Ba1 Cu1 Sc1 Te3 (space group Cmcm) was studied in r2SCAN + SOC (remark: The undoped crystal's own electrons and holes change the coefficient by 10 μV/K or more up to 10¹⁹ per cm³ at 600 K and up to 10¹⁹ at 900 K, and the second set's often at heavier doping and lower temperature too. Those values hang on the gap, and on giving electrons and holes the same relaxation time. r2SCAN usually makes a gap too narrow. HSE06 gives these bands a gap of 0.60 eV), where its 300 K thermoelectric power (TEP) without doping equals 137 μV/K, its 600 K thermoelectric power (TEP) without doping equals 58 μV/K and its 900 K thermoelectric power (TEP) without doping equals 39 μV/K.

Within DFT-r2SCAN, Ag2 O9 Ti4 (space group C2/m) (remark: has imaginary modes) is found to have a maximum imaginary frequency in the phonon spectrum (given as negative) of -45 1/cm, a phonon cutoff frequency of 1000 1/cm and a maximum longitudinal phonon frequency at the Gamma point of 1000 1/cm.